DFT results

[ωB97M-V//ωB97X-D3(BJ)] the gas-phase dissociation FeF3⁻ → FeF2 + F⁻ (remark: not checked against measurements; unsure, as CCSD(T) disagrees): dissociation energy at 0 K = 3.54 eV
[ωB97M-V//ωB97X-D3(BJ)] gas-phase dissociation AlH(SMe)⁻ → Al(SMe) + H⁻ (remark: not checked against measurements): dissociation energy at 0 K = 2.47 eV
[ωB97M-V//ωB97X-D3(BJ)] H⁺ loss from the rearranged gas-phase CHClI2⁺ ion to give CClI2 (remark: not checked against measurements): dissociation energy at 0 K = 8.16 eV
[ωB97M-V//ωB97X-D3(BJ)] removal of one neutral iodine atom from gaseous LaCl2I⁻ to leave LaCl2⁻ (remark: not checked against measurements; includes a large, rough spin-orbit shift): dissociation energy at 0 K = 4.14 eV